HSE06 on r²SCAN geometries gives the nearest metal to an H on metal at an O vacancy holding one H (charge +1) in amorphous In-Ga-Zn oxide (In:Ga:Zn = 5:1:3) (remark: such values missed their lab check; a learned potential made the glass) a mean absolute ⁷¹Ga quadrupolar coupling constant C_Q over 5 sites where that atom is Ga of 17.3 MHz, a minimum absolute ⁷¹Ga quadrupolar coupling constant C_Q among 5 sites where that atom is Ga of 6.9 MHz, a highest gallium-71 quadrupolar coupling magnitude C_Q across 5 sites where the atom is gallium of 23.0 MHz and a 1σ spread in the absolute ⁷¹Ga quadrupole coupling constant C_Q across 5 sites where the atom is Ga of 6.5 MHz. LAK on r²SCAN geometries gives a metal with a share of the trapped electrons at an O vacancy (charge 0) in gallium zinc oxide (amorphous, 1 Ga per 2 Zn) (remark: such values missed their lab check; a learned potential made the glass; some sites include a lasting rearrangement of the glass) a mean absolute ⁷¹Ga quadrupolar coupling constant C_Q over 27 sites where that atom is Ga of 20.7 MHz, a minimum absolute ⁷¹Ga quadrupolar coupling constant C_Q among 27 sites where that atom is Ga of 5.5 MHz, a highest gallium-71 quadrupolar coupling magnitude C_Q across 27 sites where the atom is gallium of 30.9 MHz, a 1σ spread in the absolute ⁷¹Ga quadrupole coupling constant C_Q across 27 sites where the atom is Ga of 7.4 MHz, an average absolute ⁷¹Ga C_Q of the 24 Ga sites with 3 O bonds of 21.0 MHz and an average absolute ⁷¹Ga C_Q of the 3 Ga sites with 4 O bonds of 18.0 MHz. HSE06 on r²SCAN geometries gives the nearest metal to an H on metal at interstitial H (charge -1) in a-In–Ga–Zn–O with cation ratio In:Ga:Zn = 2:1:3 (remark: such values missed their lab check; a learned potential made the glass; some sites include a lasting rearrangement of the glass; most sites probably have a lower form) a mean absolute ⁷¹Ga quadrupolar coupling constant C_Q over 5 sites where that atom is Ga of 14.9 MHz, a minimum absolute ⁷¹Ga quadrupolar coupling constant C_Q among 5 sites where that atom is Ga of 8.6 MHz, a highest gallium-71 quadrupolar coupling magnitude C_Q across 5 sites where the atom is gallium of 26.6 MHz and a 1σ spread in the absolute ⁷¹Ga quadrupole coupling constant C_Q across 5 sites where the atom is Ga of 7.2 MHz.